## trigonal PdLi2Br6 (P-31m, no. 162), 2D form, number of layers: 1
DFT-r2SCAN results
remark: doubtful: it includes the strain energy of another functional's geometry
E_f: -1.07 eV per atom

## orthorhombic GaY2Te (Cmcm, no. 63)
r2SCAN+SOC results
remark: doubtful: it includes the strain energy of another functional's geometry
E_f: -1.21 eV per atom